DFT results

Calculations on Co2RuAl4 in R3m with MACE-MPA-0 (machine-learned potential) yield a volume of 13.6 Å³ per atom.

Calculations on CsTaAs2O8 in C2/m (+1% biaxial strain in the (010) plane) with DFT (PBEsol) yield a volume of 18.3 Å³ per atom.